DFT results

compound & method & result \\
\hline
the gas-phase abstraction Pt(CH3)2(CO)2 + Cl → Pt(CH2)(CH3)(CO)2 + HCl & ωB97X-D3(BJ) & R_C–H (reacting bond in reactant 1) 1.10 Å; Mayer bond index for the C-H bond that reacts in the first reactant 0.95; atomic charge of Pt in the first reactant from Hirshfeld population analysis 0.27 e; Hirshfeld charge q(C) at the first reactant's reaction site -0.26 e \\
gas-phase abstraction W((CH3)3CN)2(N(CH3)2)2 + CH3 → W((CH3)3CN)2(CH3NCH2)(N(CH3)2) + CH4 & ωB97X-D3(BJ) & R_C–H (reacting bond in reactant 1) 1.10 Å; Mayer bond index for the C-H bond that reacts in the first reactant 0.95; atomic charge of W in the first reactant from Hirshfeld population analysis 0.65 e; Hirshfeld charge q(C) at the first reactant's reaction site -0.07 e \\